{"formula": "ZrVMo (103)", "sg": "Imma", "xc": "DFT (r2SCAN)", "work function [eV]": 3.7}
{"formula": "La2Ir2Si (110)", "sg": "C2/c", "xc": "DFT-LDA", "work function [eV]": 2.6}
{"formula": "CeAu2Al2", "sg": "P4/nmm", "case": "(100) surface", "xc": "DFT (r2SCAN)", "work function [eV]": 4.0}
{"formula": "TbCd3 (21-30)", "sg": "P6_3/mmc", "xc": "DFT (r2SCAN)", "work function [eV]": 4.0}
{"formula": "Sc4AgZn3 (12-38)", "sg": "R-3m", "xc": "DFT (r2SCAN)", "work function [eV]": 3.5}
{"formula": "Ru2Ir3 (11-3)", "sg": "C2/c", "xc": "DFT (r2SCAN)", "work function [eV]": 5.3}
{"formula": "V3CrC", "sg": "C2/m", "case": "(10-1) surface, no spin", "xc": "DFT (r2SCAN)", "work function [eV]": 3.8}
{"formula": "Mo3B2 (301)", "sg": "P4/mbm", "xc": "DFT (r2SCAN)", "work function [eV]": 4.5}
{"formula": "Ti2Mn3Ge (10-12)", "sg": "P6_3/mmc", "xc": "DFT (r2SCAN)", "work function [eV]": 3.9}
{"formula": "Zr24P8H", "sg": "P2", "case": "(20-1) surface", "xc": "r2SCAN+rVV10", "work function [eV]": 3.2}
{"formula": "Mo2Co3Si Laves phase (21-30)", "case": "no spin", "xc": "DFT (PBEsol)", "work function [eV]": 4.6}
{"formula": "Co20Ga3B6 (100)", "sg": "Fm-3m", "xc": "DFT (r2SCAN)", "work function [eV]": 4.6}
{"formula": "Rh3Zn2Sb (11-20)", "sg": "P-3m1", "xc": "DFT (r2SCAN)", "work function [eV]": 4.8}
{"formula": "Cu3Ga (102)", "sg": "Pmmn", "xc": "DFT (r2SCAN)", "work function [eV]": 4.7}
{"formula": "Mg36TcIr17 (101)", "sg": "P4/mmm", "xc": "DFT (PBEsol)", "work function [eV]": 3.8}
{"formula": "rock salt DySb (100)", "xc": "DFT (r2SCAN)", "work function [eV]": 4.1}